TlYSe2 in R-3m by r2SCAN+rVV10 -> theoretical energy band gap 1.46 eV
Ba2SrY2Cu2PtO10 in C2/m by r2SCAN+U+rVV10 -> density ρ 6.82 g/cm^3, formation energy with respect to competing phases -8 meV/atom
V6Mo5Al in Immm, No. 71 by r2SCAN+DMFT at 600 K with a fixed double counting, paramagnetic -> paramagnetic DMFT band gap 0.0 eV, m*/m_DFT from DMFT 1.20, DMFT electronic specific heat coefficient per formula unit 22.8 mJ/(mol K²), maximum DMFT instantaneous local moment √⟨m_z²⟩ 1.81 μ_B, largest PM-state long-lived site magnetic moment along one axis calculated with DMFT 0.10 μ_B
MgNi2O4 in I4_1/amd, No. 141 by r2SCAN -> largest local moment 0.85 μ_B, μ_0M_s 0.34 T, spin polarization ratio at the Fermi energy (absolute value) 100 %, energy of the lowest non-ferromagnetic order relative to the ferromagnetic state 5 meV per magnetic atom
Zr4IrGa in P4/mcc, No. 124 by PBEsol -> net magnetic moment μ 0.00 μB per atom
KBPO4F(11-2) in Cc, No. 9 by r2SCAN -> surface energy 0.67 J/m2
Rb2KScF6 in I4/m, No. 87 by r2SCAN -> density ρ 3.38 g/cm^3, formation energy with respect to competing phases -14 meV/atom, cohesive energy per atom 4.73 eV/atom
calcite-type ScBO3 in R-3c, gap: G0W0 by the Bethe-Salpeter equation (on r2SCAN's bands, from G0W0's gap) -> theoretical first bright exciton energy (based on the G0W0 gap) 6.54 eV